When HfN on 2.2 nm HfO2 and 0.5 nm SiO2, oxygen plane with 2 C and 1 N, second plane with 3 C and 1 vacant is calculated with Tsu-Esaki tunnelling with the PBEsol/HSE06 barrier and PBEsol band mass, the decimal logarithm of the gate-oxide leakage current density is -2.64 A/cm².